{"compound": "SiCl4 adsorbed on Si(111), with one H on each top Si atom", "system": "coverage 0.87 per nm², intact", "method": "r2SCAN+rVV10", "min. nonbonded d(Cl···H), Cl in adsorbate, H in surface [angstrom]": 3.07, "largest adsorption-induced change in Si-Cl bond length [angstrom]": 0.002}
{"compound": "dissociative attachment process e + NbF3Cl2 → Cl⁻ + NbF3Cl in the gas phase", "method": "PBE0-D3(BJ)//ωB97X-D3(BJ)", "remark": "not checked against measurements", "0 K thermochemical threshold energy [eV]": -0.10}
{"compound": "4H-SiC(0001), with one H on each top Si atom, after adsorbing 24.4 O per nm²", "system": "removal of one surface atom as SiH(g), 0.98 nm² slab cell", "method": "HSE06//r2SCAN+rVV10", "remark": "not checked against measurements; a rebuilt layer, which a real surface needn't reach; an upper bound; on the hexagonally stacked one of this polytype's two terraces", "E_rem, lowest value among the sites found, any ligands sourced from the surface [eV]": 10.61}
{"compound": "Al-O cleavage by aqueous HO2⁻ (O-O bond preserved) in an Al(OH)2(H2O)-OAl(OH)2(H2O) cluster representing Al2O3", "system": "3 added explicit waters, c(etchant) = 1 mol/L, via initial addition of the new group to the metal", "method": "PBE0-D3(BJ)/SMD//B3LYP-D4", "remark": "this method missed its lab check; includes the metal's uptake of water; the metal may hold too few waters; forms with a further bridge, which can be much lower, were left out", "G(reactant complex) − G(separated reactants) at 25 °C [kJ mol⁻¹]": -61.6, "G(first intermediate) − G(separated reactants) at 25 °C (intermediate with the bond intact and a new non-water group on the metal) [kJ mol⁻¹]": -24.8, "Gibbs free energy of the second intermediate (bond intact, new non-water ligand on the metal) relative to the separated reactants at 25 °C [kJ mol⁻¹]": -45.0, "Gibbs energy ΔG of transition state 3 (involving 3 hydrogen transfers) at 25 °C referenced to the reactants at infinite separation [kJ mol⁻¹]": -26.1, "free energy of intermediate 3 with respect to the isolated reactants at 25 °C (bond not yet cleaved, metal bearing a new group other than water) [kJ mol⁻¹]": -58.5, "relative Gibbs energy of TS4 (Al-O bond breaking, 25 °C, separated reactants set to zero) [kJ mol⁻¹]": -7.2}
{"compound": "t-zirconium(IV) oxide", "system": "F_i", "method": "r2SCAN meta-GGA", "shortest F–Zr bond length, q = +3 [angstrom]": 2.08}
{"compound": "non-crystalline In-Zn oxide of metal composition In:Zn = 1:1", "system": "In atom (with a share of the trapped electrons; neighbours O at 2.12, 2.15, 2.20 and 2.33 Å; nearest metal In at 2.95 Å; 5.94 Å from the defect) at interstitial H (charge -1; as a hydroxyl; nearest metals Zn at 2.2 Å, Zn at 2.4 Å, In at 2.6 Å, In at 2.6 Å and In at 2.7 Å)", "method": "r2SCAN meta-GGA", "remark": "not checked against measurements; a learned potential made the glass; metals trap two of the electrons, and in HSE06 such forms are almost never as stable as charge +1; includes a lasting rearrangement of the glass; without the cell's charged background, about 0.2 eV higher per unit of positive charge; with the core hole its sign may differ", "In 1s binding energy shift in the initial-state approximation, relative to the In mean in the pristine film [eV]": 0.47, "initial-state contribution to the In 1s binding energy shift, referenced to the same atom with no defect present [eV]": 0.49}
{"compound": "the gas-phase ion-pair formation e⁻ + AcOEt → CH3CHOC(O)CH3⁺ + H⁻ + e⁻", "system": "parent molecule: ethyl acetate", "method": "r2SCAN-D4//ωB97X-D3(BJ)", "remark": "not checked against measurements", "0 K thermochemical threshold energy [eV]": 9.93}
{"compound": "AlPtY", "space_group": "No. 62", "system": "relaxed using the r2SCAN functional, b the shortest axis and c the longest", "method": "HSE06 hybrid DFT", "ballistic conductance per unit area across the (001) plane [×10¹⁵ S/m²]": 0.297, "ballistic conductance per unit area across the (100) plane [×10¹⁵ S/m²]": 0.379, "ballistic conductance per unit area across the (010) plane [×10¹⁵ S/m²]": 0.399, "ballistic conductance per unit area across the (110) plane [×10¹⁵ S/m²]": 0.414, "ballistic conductance per unit area across the (101) plane [×10¹⁵ S/m²]": 0.378, "ballistic conductance per unit area across the (011) plane [×10¹⁵ S/m²]": 0.387}